MEAM (force field) gives Si5C [P-6m2] (-3% uniaxial strain along [1-100], other dimensions held) (remark: without LO-TO splitting) a highest Γ-point phonon frequency of 817 cm^-1.
r2SCAN predicts that NbCr2C2N [Amm2] (on the lattice of NbW2C2N) has a calculated E_g of 0.00 eV.